When Nb migration by the vacancy mechanism in Al3Sc (Pm-3m) (on Al's site, paired with a vacancy of Al, rich limits set by the pure elements or spontaneous vacancies, ignoring other compounds) is calculated with r²SCAN (remark: this method missed its lab check; sensitive to the numerical settings; diffusion in real samples may be far faster), the Al-rich activation energy for diffusion via equilibrium vacancies is 2.77 eV and the Sc-rich activation energy for diffusion via equilibrium vacancies is 2.11 eV.
When vacancy-assisted Pt migration in tantalum carbide (Fm3̄m) (substitutional on the C site, paired with a C vacancy, chemical potentials limited by the elemental phases or spontaneous vacancy formation, competing compounds neglected) is calculated with r²SCAN (remark: this method missed its lab check; diffusion in real samples may be far faster), the Ta-rich activation energy for diffusion via equilibrium vacancies is 3.30 eV and the C-rich activation energy for diffusion via equilibrium vacancies is 3.93 eV.
We ran r²SCAN on vacancy-assisted Mo migration in tungsten (Im3̄m) (W-site substitutional–vacancy pair, vacancy also on the W site) (remark: this method missed its lab check on differences between solutes) and found that its diffusion activation energy at the equilibrium vacancy concentration is 5.46 eV and its activation energy of diffusion at a fixed vacancy concentration is 1.85 eV.
We ran optB86b-vdW on r²SCAN geometries on vacancy-assisted Ni migration in zirconium nitride (Fm3̄m) (substitutional on the N site, paired with a N vacancy, chemical potentials limited by the elemental phases or spontaneous vacancy formation, competing compounds neglected) (remark: the same calculation in r2SCAN missed its lab check; diffusion in real samples may be far faster) and found that its Zr-rich activation energy for diffusion via equilibrium vacancies is 3.02 eV and its N-rich activation energy for diffusion via equilibrium vacancies is 5.84 eV.
When vacancy-assisted Mo migration in cobalt disilicide (Fm3̄m) (substitutional on the Co site, paired with a Co vacancy, chemical potentials limited by the elemental phases or spontaneous vacancy formation, competing compounds neglected) is calculated with RPBE on r²SCAN geometries (remark: the same calculation in r2SCAN missed its lab check; a structure wasn't relaxed in its final electronic state; an upper bound; diffusion in real samples may be far faster), the Co-rich activation energy for diffusion via equilibrium vacancies is 3.48 eV and the Si-rich activation energy for diffusion via equilibrium vacancies is 2.24 eV.
When vacancy-assisted Ag migration in titanium nitride (Fm3̄m) (substitutional on the N site, paired with a N vacancy, chemical potentials limited by the elemental phases or spontaneous vacancy formation, competing compounds neglected) is calculated with PBEsol on r²SCAN geometries (remark: the same calculation in r2SCAN missed its lab check; diffusion in real samples may be far faster), the Ti-rich activation energy for diffusion via equilibrium vacancies is 3.51 eV and the N-rich activation energy for diffusion via equilibrium vacancies is 6.05 eV.
We ran optB86b-vdW on r²SCAN geometries on vacancy-assisted W migration in dititanium nitride (P4₂/mnm) (substitutional on the Ti site, paired with a Ti vacancy, chemical potentials limited by the elemental phases or spontaneous vacancy formation, competing compounds neglected) (remark: the same calculation in r2SCAN missed its lab check; diffusion in real samples may be far faster) and found that its Ti-rich activation energy for diffusion via equilibrium vacancies is 7.13 eV and its N-rich activation energy for diffusion via equilibrium vacancies is 4.96 eV.
We ran PBEsol on r²SCAN geometries on vacancy-assisted Mn migration in tungsten carbide (P6̄m2) (substitutional on the C site, paired with a C vacancy, chemical potentials limited by the elemental phases or spontaneous vacancy formation, competing compounds neglected) (remark: the same calculation in r2SCAN missed its lab check; diffusion in real samples may be far faster) and found that its W-rich activation energy for diffusion via equilibrium vacancies is 5.06 eV and its C-rich activation energy for diffusion via equilibrium vacancies is 5.55 eV.
When vacancy-assisted Zn migration in tantalum disilicide (P6₂22) (substitutional on the Si site, paired with a Si vacancy, chemical potentials limited by the elemental phases or spontaneous vacancy formation, competing compounds neglected) is calculated with RPBE on r²SCAN geometries (remark: the same calculation in r2SCAN missed its lab check; diffusion in real samples may be far faster), the Ta-rich activation energy for diffusion via equilibrium vacancies is 1.94 eV and the Si-rich activation energy for diffusion via equilibrium vacancies is 2.61 eV.
We ran r²SCAN on Ru migration by the vacancy mechanism in Rh (Fm-3m) (on Rh's site, paired with a vacancy of Rh) (remark: this method missed its lab check on differences between solutes) and found that its diffusion activation energy at the equilibrium vacancy concentration is 3.93 eV and its activation energy of diffusion at a fixed vacancy concentration is 2.08 eV.
We ran RPBE on r²SCAN geometries on Li migration by the vacancy mechanism in Ti5Si3 (P63/mcm) (on Ti's site, paired with a vacancy of Ti, rich limits set by the pure elements or spontaneous vacancies, ignoring other compounds) (remark: the same calculation in r2SCAN missed its lab check; diffusion in real samples may be far faster) and found that its Ti-rich activation energy for diffusion via equilibrium vacancies is 4.99 eV and its Si-rich activation energy for diffusion via equilibrium vacancies is 3.79 eV.
When vacancy-assisted Ru migration in nickel monoaluminide (Pm3̄m) (substitutional on the Ni site, paired with a Ni vacancy, chemical potentials limited by the elemental phases or spontaneous vacancy formation, competing compounds neglected) is calculated with PBEsol on r²SCAN geometries (remark: the same calculation in r2SCAN missed its lab check; diffusion in real samples may be far faster), the Ni-rich activation energy for diffusion via equilibrium vacancies is 4.51 eV and the Al-rich activation energy for diffusion via equilibrium vacancies is 3.39 eV.
When W migration by the vacancy mechanism in Ti2AlN (P63/mmc) (on Al's site, paired with a vacancy of Al) is calculated with optB86b-vdW on r²SCAN geometries (remark: the same calculation in r2SCAN missed its lab check; diffusion in real samples may be far faster), the activation energy of diffusion with equilibrium vacancies, referenced to bulk Al is 4.11 eV.
We ran RPBE on r²SCAN geometries on vacancy-assisted Cu migration in molybdenum phosphide (P6̄m2) (substitutional on the Mo site, paired with a Mo vacancy, chemical potentials limited by the elemental phases or spontaneous vacancy formation, competing compounds neglected) (remark: the same calculation in r2SCAN missed its lab check; a structure wasn't relaxed in its final electronic state; a saddle isn't fully relaxed; diffusion in real samples may be far faster) and found that its Mo-rich activation energy for diffusion via equilibrium vacancies is 5.63 eV and its P-rich activation energy for diffusion via equilibrium vacancies is 4.38 eV.
When vacancy-assisted Ru migration in molybdenum disilicide (I4/mmm) (substitutional on the Mo site, paired with a Mo vacancy, chemical potentials limited by the elemental phases or spontaneous vacancy formation, competing compounds neglected) is calculated with PBEsol on r²SCAN geometries (remark: the same calculation in r2SCAN missed its lab check; may not be converged with the cell's size; an upper bound; diffusion in real samples may be far faster), the Mo-rich activation energy for diffusion via equilibrium vacancies is 9.85 eV and the Si-rich activation energy for diffusion via equilibrium vacancies is 8.04 eV.
We ran PBEsol on r²SCAN geometries on Mg migration by the vacancy mechanism in NiSi (Pnma) (on Si's site, paired with a vacancy of Si, axes b < a < c, rich limits set by the pure elements or spontaneous vacancies, ignoring other compounds) (remark: the same calculation in r2SCAN missed its lab check; an upper bound; diffusion in real samples may be far faster) and found that its Ni-rich activation energy for diffusion via equilibrium vacancies is 2.35 eV and its Si-rich activation energy for diffusion via equilibrium vacancies is 3.53 eV.